Calculated properties

| compound | method | remark | result |
|---|---|---|---|
| R-3m SmSI(0001) on Fd-3m Si(111) | r²SCAN+rVV10 with HSE06 band edges | 4f levels left out | valence-band edge of SmSI above that of Si -1.55 eV; conduction-band edge of SmSI above that of Si 0.511 eV |
| R-3m TlSbTe2(10-14) on P-4m2 Si3Ge(112) [diamond structure (110)] | r²SCAN+rVV10 with HSE06 band edges | - | valence-band edge of TlSbTe2 above that of Si3Ge 0.0278 eV; conduction-band edge of TlSbTe2 above that of Si3Ge -0.686 eV |
| HfS3(001)/Cu2CdGeTe4(110) interface, coincidence cell 2 | r²SCAN+rVV10 with HSE06 band edges | - | valence-band edge of HfS3 above that of Cu2CdGeTe4 -1.43 eV; conduction-band edge of HfS3 above that of Cu2CdGeTe4 -0.0142 eV |
| ThO2(111)/hexagonal MoTe2(0001) interface, coincidence cell 2 | r²SCAN+rVV10 with HSE06 band edges | - | valence-band edge of ThO2 above that of MoTe2 -1.77 eV; conduction-band edge of ThO2 above that of MoTe2 3.05 eV |
| SrS(100)/NaLuS2(10-14) interface | r²SCAN+rVV10 with HSE06 band edges | - | valence-band edge of SrS above that of NaLuS2 -0.289 eV; conduction-band edge of SrS above that of NaLuS2 -0.120 eV |
| BaSrTi2O6(100) [perovskite (110)]/HoNiSb(110) interface | r²SCAN+rVV10 with HSE06 band edges | 4f levels left out | valence-band edge of BaSrTi2O6 above that of HoNiSb -3.14 eV; conduction-band edge of BaSrTi2O6 above that of HoNiSb -0.252 eV |
| SrTiN2(001)/cubic ZnS(110) interface, coincidence cell 2 | r²SCAN+rVV10 with HSE06 band edges | - | valence-band edge of SrTiN2 above that of ZnS 1.70 eV; conduction-band edge of SrTiN2 above that of ZnS 0.217 eV |
| CuInSe2(110)/PbTe(110) interface | r²SCAN+rVV10 with HSE06 band edges | - | valence-band edge of CuInSe2 above that of PbTe 0.129 eV; conduction-band edge of CuInSe2 above that of PbTe 0.486 eV |
| SrO2(001)/TiPtGe(110) interface | r²SCAN+rVV10 with HSE06 band edges | - | valence-band edge of SrO2 above that of TiPtGe -2.78 eV; conduction-band edge of SrO2 above that of TiPtGe 0.416 eV |
| TlInSe2(110)/MoSe2(0001) interface | r²SCAN+rVV10 with HSE06 band edges | - | valence-band edge of TlInSe2 above that of MoSe2 0.701 eV; conduction-band edge of TlInSe2 above that of MoSe2 0.248 eV |
| Al5C3N(0001)/NbO2(100) interface | r²SCAN+rVV10 with HSE06 band edges | - | valence-band edge of Al5C3N above that of NbO2 0.248 eV; conduction-band edge of Al5C3N above that of NbO2 1.03 eV |
| Ama2 Sr2GeSe4(010) on F-43m CdS(110) | r²SCAN+rVV10 with HSE06 band edges | - | valence-band edge of Sr2GeSe4 above that of CdS 0.723 eV; conduction-band edge of Sr2GeSe4 above that of CdS 1.25 eV |
| P63mc CdS(11-20) on Ia-3 Sc2O3(100) | r²SCAN+rVV10 with HSE06 band edges | - | valence-band edge of CdS above that of Sc2O3 1.16 eV; conduction-band edge of CdS above that of Sc2O3 -2.33 eV |
| SiGe(110)/KErTe2(10-14) interface | r²SCAN+rVV10 with HSE06 band edges | 4f levels left out | valence-band edge of SiGe above that of KErTe2 0.606 eV; conduction-band edge of SiGe above that of KErTe2 -0.0324 eV |
| LaN(100)/cubic CdS(100) interface | r²SCAN+rVV10 with HSE06 band edges | - | valence-band edge of LaN above that of CdS 1.31 eV; conduction-band edge of LaN above that of CdS -0.159 eV |
| PtAs2(100)/CsF(100) interface | r²SCAN+rVV10 with HSE06 band edges | - | valence-band edge of PtAs2 above that of CsF 1.97 eV |